Crystal & Symmetry & Case & Method & Remark & d_min(Ni–Ni) at peak stress (neighbor pairs of the unstrained lattice) [Å] & Length of the longest original Ni–Ni bond at the stress maximum [Å] \\
\hline
Ni & #225 & under (110)[001] shear, all other stress components relaxed & GGA-PBEsol & past the first instability in PBEsol & 2.28 & 2.82 \\